At the r2SCAN+rVV10 level, yttrium and tungsten co-doped tetragonal-phase Hf₀.₅Zr₀.₅O₂ (P42/nmc), at 6.25% and 3.12% of cation sites, respectively (zero stress, one Zr₁₅Hf₁₄Y₂WO₆₄ special quasirandom structure (SQS)) shows a density ρ of 8.121 g/cm^3 and an effective polar phonon wavenumber of 208 cm-1.
According to r2SCAN+rVV10, a-As₂Se₃ (over 5 supercells of 105 atoms each) (remark: a learned potential made the glass) has a density of 4.41 g/cm³.